## triclinic Ru10Pd2Ga11Pb in No. 1
DFT-LDA results
DOS near EF (about ±0.4 eV): 0.578 states/eV per atom

## 1T-VSe2 in P-3m1, Pb substituting for V, 25% Pb
rVV10+SOC results
DOS near EF (about ±0.4 eV): 0.651 states/eV per atom
total spin moment ms of the cell: 3.477 μ_B
largest local magnetic moment (spin contribution): 1.279 μ_B
largest single-atom μ_orb (magnitude): 0.012 μ_B

## orthorhombic YMoO3 in No. 62, (100) facet, d_slab = 5.9 Å
GGA-PBEsol results
remark: not the ground state; doubtful: the cells may be in different spin or electronic states, so their differences needn't come from the stated change
γ_surf: 1.13 J m⁻²

## orthorhombic Nb5W in No. 65, W_Nb^{×} defect (next to 8 Nb), 24 atoms per supercell
r2SCAN+D3(BJ)-ATM results
DOS near EF (about ±0.4 eV): 1.115 states/eV per atom

## tetragonal Ba5AgZn4 in No. 123
HSE06 hybrid DFT results
DOS near EF (about ±0.2 eV): 0.761 states/eV per atom

## Sn2Ge2Si3 in Cm, Ga substituting for Si (site 4 of 6), 1 in 18
GGA-PBEsol results
remark: doubtful: it relaxed to a cell whose proportions differ from the given one's by over 8%
substitution energy E_sub: -0.07 eV

## rhombohedral ordered Hf0.5Ti0.5N in No. 166, (11-20) facet, d_slab = 4.6 Å
PET-OMAD-S (machine-learned potential) results
γ_surf: 2.99 J m⁻²

## BaSr2Si3O9 in R3m
HSE06 hybrid DFT results
ρ: 5.415 g/cm^3
avg. NN distance rNN: 1.975 Å
unit-cell parameter a: 5.394 Å
c lattice constant: 19.75 Å
mean interatomic distance between barium and its 12 nearest neighbouring atoms: 2.752 Å
mean interatomic distance between strontium and its 12 nearest neighbouring atoms: 2.735 Å

## Ga2Al6As5Sb3 in Cm, neutral As interstitial, 48-atom cell, from the pure elements
r2SCAN meta-GGA results
E_f: 2.83 eV

## tetragonal In2AlAs2Sb in No. 119, Se_As defect, 1/10 substitution
r2SCAN meta-GGA results
remark: doubtful
substitution energy E_sub: 0.08 eV

## monoclinic Lu2ZnO4 in No. 12, Lu_i^{×} defect, 28-atom supercell, elemental reference states
SevenNet-0 (machine-learned potential) results
E_f: -1.43 eV

## monoclinic Cu2CdGeSe3Te in No. 8, P_Te defect, 1/4 substitution
r2SCAN+D3(BJ)-ATM results
remark: doubtful: it includes the strain energy of another functional's geometry
substitution energy E_sub: 0.48 eV

## K2SiH6 in P-3m1
HSE06 hybrid DFT results
unit-cell parameter a: 5.358 Å
c lattice constant: 4.563 Å
ρ: 1.644 g/cm^3
avg. NN distance rNN: 1.851 Å
closest atom–atom distance: 1.608 Å

## cubic Cu in No. 225, substitutional vanadium impurity, 12.5% V substitution
r2SCAN meta-GGA results
unit-cell parameter a: 3.636 Å
average nearest-neighbor distance at the 12-coordinate dopant site: 2.571 Å
atomic volume change ΔΩ/Ω0: 5.160 %

## tetragonal V3B2 in No. 127
r2SCAN meta-GGA results
DOS near EF (about ±0.4 eV): 0.367 states/eV per atom

## rhombohedral BaCa2Mg2Sn2 in No. 166, (10-11) facet, d_slab = 8.7 Å
GGA-PBEsol results
work function φ: 3.13 eV